Computed values

Compound, Space group, Theory, Result
rhombohedral AgVCl6, "R-3, No. 148", DFT (r2SCAN), mean Bader charge (Ag) 0.75 e; mean Bader charge (V) 1.97 e; mean Bader charge (Cl) -0.45 e
triclinic C26H38Cl2N2O4Ru2, "P-1, No. 2", r2SCAN+rVV10, nearest neighbours (H–C) 1.08 Å; nearest neighbours (C–O) 1.27 Å; nearest neighbours (N–C) 1.31 Å; nearest neighbours (C–C) 1.41 Å; nearest neighbours (N–Ru) 2.08 Å; nearest neighbours (Ru–Cl) 2.44 Å